Calculated properties

zircon-type VTbO$_4$ by a model fitted to full electron-phonon transport (PBEsol, on bands fitted to HSE06's) → highest direction-averaged hole power factor (PF), modeled by a fit to full matrix elements 3.1 μW/(cm K²)
VAlO$_4$ (#63), carriers: holes by a model fitted to full electron-phonon transport (PBEsol, on bands fitted to HSE06's) → highest direction-averaged hole power factor (PF), modeled by a fit to full matrix elements 7.2 μW/(cm K²)